Simulation summary

crystal, symmetry, case, method, remark, overall reaction energy per atom removed [eV]
"alpha-AlF₃ (011̄2), 5-fold coordinated site", -, "reaction Al* + 3 F* + CH3SH(g) → Al vacancy + AlF2(SCH3)(g) + HF(g) at a top Al atom (originally bonded to 5 F), simulation cell with a 1.92 nm² cross-section parallel to the surface", RPBE//r²SCAN+rVV10, r2SCAN+rVV10 missed its lab check on which materials etch, 3.91
MgCl₂(101̄4) slab, -, "reaction Mg* + 2 Cl* + HI(g) → Mg vacancy + MgClI(g) + HCl(g) at a top Mg atom (originally bonded to 5 Cl), simulation cell with a 1.56 nm² cross-section parallel to the surface", HSE06-D3(BJ)//r²SCAN+rVV10, r2SCAN+rVV10 missed its lab check on which materials etch, 3.37
bare wurtzite ZnO(10-10), -, "reaction Zn* + 2 HCl(g) + 2 NH3(g) → Zn vacancy holding 2 H + ZnCl2(NH3)2(g) at a top Zn atom (originally bonded to 3 O), 1.34 nm² cell", RPBE//r²SCAN+rVV10, not checked against measurements, -2.75
Rh(111) with an adatom, -, "reaction Rh* + 2 HCl(g) + PMe3(g) → RhCl2(PMe3)(g) + H2(g) at the added Rh atom (originally bonded to 3 Rh), 1.55 nm² cell", r²SCAN+rVV10, not checked against measurements; r2SCAN+rVV10's magnetism here may be an artefact, -1.62
fluorinated α-Al₂O₃(0001) with 15.3 F/nm², -, "reaction Al* + 3 F* + 3 Hhfac(g) → Al vacancy + Al(hfac)3(g) + 3 HF(g) at a top Al atom (originally bonded to 3 O and 3 F), simulation cell with a 1.37 nm² cross-section parallel to the surface", rev-vdW-DF2//r²SCAN+rVV10, r2SCAN+rVV10 missed its lab check on which materials etch, 2.79
bulk solid FeCl₂, C2/m, etch reaction FeCl2(s) + Hacac(g) → FeCl(acac)(g) + HCl(g), HSE06-D3(BJ)//r²SCAN+rVV10, only r2SCAN+rVV10 has a lab check's verdict, 1.97
HfF₄(100) slab, -, "reaction Hf* + 4 F* + SiI4(g) → Hf vacancy + HfF3I(g) + SiFI3(g) at a top Hf atom (originally bonded to 6 F), simulation cell with a 1.52 nm² cross-section parallel to the surface", rev-vdW-DF2//r²SCAN+rVV10, r2SCAN+rVV10 missed its lab check on which materials etch, 2.55
MgF₂(110) slab, -, "reaction Mg* + 2 F* + SiBr4(g) → Mg vacancy + MgFBr(g) + SiFBr3(g) at a top Mg atom (originally bonded to 5 F), simulation cell with a 1.58 nm² cross-section parallel to the surface", HSE06-D3(BJ)//r²SCAN+rVV10, r2SCAN+rVV10 missed its lab check on which materials etch, 5.17
LaF₃(0001) slab, -, "reaction La* + 3 F* + 3 Hhfac(g) → La vacancy + La(hfac)3(g) + 3 HF(g) at a top La atom (originally bonded to 9 F), simulation cell with a 1.33 nm² cross-section parallel to the surface", rev-vdW-DF2//r²SCAN+rVV10, r2SCAN+rVV10 missed its lab check on which materials etch, 4.36
NiF2(110), -, "reaction Ni* + 2 F* + 2 HCl(g) → Ni vacancy + NiCl2(g) + 2 HF(g) at a top Ni atom (originally bonded to 5 F), 1.20 nm² cell", rev-vdW-DF2//r²SCAN+rVV10, r2SCAN+rVV10 missed its lab check on which materials etch; its electronic state is in doubt, 2.94
InF₃(011̄2) slab, -, "reaction In* + 3 F* + 2 HCl(g) → In vacancy + InFCl2(g) + 2 HF(g) at a top In atom (originally bonded to 6 F), simulation cell with a 1.17 nm² cross-section parallel to the surface", HSE06-D3(BJ)//r²SCAN+rVV10, r2SCAN+rVV10 missed its lab check on which materials etch, 3.44
a-HfO₂ with 6.7 F/nm², -, "reaction Hf* + 4 F* + 4 C2H6(g) → Hf vacancy + Hf(C2H5)4(g) + 4 HF(g) at a top Hf atom (originally bonded to 5 F and 1 O), simulation cell with a 1.19 nm² cross-section parallel to the surface", r²SCAN+rVV10, "this method missed its lab check on which materials etch; one patch of a glass that a learned potential made; the surface is metastable, as it has a lower form", 14.47
bulk ZnCl2, Pna21, etch reaction ZnCl2(s) + Hacac(g) → ZnCl(acac)(g) + HCl(g), rev-vdW-DF2//r²SCAN+rVV10, only r2SCAN+rVV10 has a lab check's verdict, 1.49
LiF(100) slab, -, "reaction Li* + F* + Al(CH3)3(g) → Li vacancy + Li(CH3)(g) + AlF(CH3)2(g) at a top Li atom (originally bonded to 5 F), simulation cell with a 1.18 nm² cross-section parallel to the surface", HSE06-D3(BJ)//r²SCAN+rVV10, r2SCAN+rVV10 missed its lab check on which materials etch, 4.75
HfF₄(100) with a single extra HfF₄ formula unit, -, "reaction Hf* + 4 F* + 4 Sn(acac)2(g) → Hf(acac)4(g) + 4 SnF(acac)(g) at the added Hf atom (originally bonded to 6 F), simulation cell with a 1.52 nm² cross-section parallel to the surface", r²SCAN+rVV10, this method missed its lab check on which materials etch, 1.16
bulk solid SnF₄, I4/mmm, etch reaction SnF4(s) + HCOOH(g) → SnF3(HCOO)(g) + HF(g), rev-vdW-DF2//r²SCAN+rVV10, only r2SCAN+rVV10 has a lab check's verdict, 1.29